First-principles data

rhombohedral BiYCl6 [R3] was studied in r²SCAN+rVV10, where its formation energy equals -1.9 eV per atom.
orthorhombic SrKP [Pnma] was studied in HSE06, where its calculated min. direct gap equals 2.28 eV.
Within r2SCAN, orthorhombic Ga3Fe6Mn3Ge2 [Cmcm] is found to have a net spin moment of 1.8 μ_B/atom.
CaLa2PtGe2 [P21/m] was studied in r2SCAN, where its net spin moment equals 0.0 μ_B/atom.
Si: the Si(001) surface with 1 As, 2 B and 1 H added, structure bc5f30 was studied in our DFT code (PBEsol), where its E − E_initial equals -1.24 eV.
Within HSE06, trigonal GaSrGeH [P3m1] is found to have a calculated band gap of 1.0 eV.
Within the study of doping limits (r²SCAN+rVV10, against HSE06's band edges), chalcopyrite GaInP2 is found to have a p-type Fermi-level pinning energy above the valence-band maximum of -0.50 eV and a CBM energy minus n-type Fermi-level pinning energy of -0.25 eV.
hexagonal SnMg2 [P-62m] was studied in r2SCAN, where its formation energy equals -0.2 eV per atom. In experiments on SnMg2 (Fm-3m), the formation enthalpy is -76.57 kJ/mol.
Within PBE, the fcc La (331) surface is found to have a surface energy of 0.8 J/m².
Within r2SCAN, the normal spinel Al2MgO4 (110) surface is found to have an ionization potential of 6.2 eV.
Within r2SCAN, the tetragonal Pa17Ce3 (001) surface [P4/mmm] is found to have a surface energy of 1.0 J/m².
Within r2SCAN, the (211) surface of CuPN2 [I-42d] (remark: may be polar) is found to have a surface energy of 1.7 J/m².
Ba2La7In3O3 [Cmmm] was studied in PBE, where its ρ equals 6.52 g/cc, its cohesive energy equals 4.67 eV per atom and its D(EF) equals 0.57 per eV per atom.
Si doped with 9×10¹⁴ cm⁻³ B under +0.6% strain was studied in VASP (PBEsol), where its impurity binding energy equals 32.9 meV, its square root of the mean-square radius equals 3.15 nm and its freeze-out temperature equals 65.2 K.
Within r2SCAN, PbLu3V4O16 [I-42m] is found to have a ρ of 6.31 g/cc, a ΔE vs. competing phases of 34 meV atom⁻¹ and a cohesive energy of 6.24 eV per atom.
trigonal GaYbGeH [P3m1] was studied in r2SCAN, where its net spin moment equals 0.0 μ_B/atom.
GaP grown in a hydrogen ambient (10^−2 bar, 900 °C, anion share 0.45) with Be at a doping level of 10^17.7 cm⁻³ and given a post-growth anneal at 500 °C was studied in our DFT code (r²SCAN), where its log10 of the hole concentration in cm⁻³ equals 17.64, its thermal ionisation energy of the acceptor equals 0.0392 eV and its chemical-potential supersaturation equals -1.13 eV.
scheelite-type CrCaO4 was studied in r2SCAN, where its formation energy equals -2.5 eV per atom. Experiment gives CrCaO4 (I41/amd) a formation enthalpy of -1379.1 kJ/mol (single crystal, 298 K).
Within r²SCAN+rVV10, the rhombohedral Al3RhHf2 (11-23) surface [R-3m] is found to have a surface energy of 2.2 J/m².
tetragonal ZnAg2I4 [I-4] was studied in r2SCAN, where its net spin moment equals 0.0 μ_B/atom.
trigonal PbK2Cl6 [P-31m] was studied in r²SCAN+rVV10, where its volume equals 33 Å^3/atom.
The (111) surface of C15 NaPt2 [Fd-3m] (another cut) was studied in r2SCAN, where its surface energy equals 1.3 J/m².
tetragonal Bi2YO4F [P4/mmm] was studied in HSE06+D3, where its volume equals 15 Å^3/atom.
orthorhombic Cu2SrGeSe4 [Ama2] was studied in HSE06, where its calculated band gap equals 1.7 eV.